Calculated properties

ωB97M-V/SMD//B3LYP-D4 with no outer waters run on aqueous equilibrium [NbF6]⁻ + F⁻ ⇌ [NbF7]²⁻ (remark: this method missed its lab check; the method's mean absolute error on like measurements is 8.1 log units) finished: log10 K_assoc at T = 25 °C = 7.7, standard Gibbs free energy of reaction at 25 °C = -43.9 kJ mol⁻¹
PBE0-D3(BJ)/SMD//B3LYP-D4 with 12 explicit outer waters run on the aqueous equilibrium [WF5(H2O)] + F⁻ ⇌ [WF6]⁻ + H2O (remark: the same calculation in ωB97M-V/SMD missed its lab check; the method's mean absolute error on like measurements is 2.2 log units; a species often fell apart among outer waters) finished: log10 K_assoc at T = 25 °C = 1.0